{"compound": "FeMnNi₉Pt", "space_group": "P4mm, #99", "system": "+2% biaxial strain in the (110) plane, other dimensions held", "method": "DFT (PBE)", "net magnetic moment [μB per atom]": 1.02}
{"compound": "Sr2ZrRuO6", "space_group": "P4/mmm", "system": "at 2 GPa", "method": "SCAN", "net magnetic moment [μB per atom]": 0.00}
{"compound": "Co₅Fe₈Pd₃", "space_group": "Cmm2, #35", "system": "+3% biaxial strain in the (001) plane, other dimensions held", "method": "DFT (PBE)", "net magnetic moment [μB per atom]": 2.06}
{"compound": "AuEuIn", "space_group": "Pnma, #62", "method": "PBE+U", "net magnetic moment [μB per atom]": 2.39}
{"compound": "SrPbRu2O6", "space_group": "I-42m", "system": "+1% biaxial strain in the (001) plane, other dimensions held", "method": "DFT (PBE)", "net magnetic moment [μB per atom]": 0.36}
{"compound": "Li3Fe2CoO6", "space_group": "C2/m", "method": "DFT (r2SCAN)", "net magnetic moment [μB per atom]": 0.00}
{"compound": "CoFe₃Ni₈", "space_group": "P2/m, #10", "method": "DFT (PBEsol)", "net magnetic moment [μB per atom]": 1.23}
{"compound": "Rb4Mg3NiF12", "space_group": "Cmmm", "method": "PBE+U", "net magnetic moment [μB per atom]": 0.10}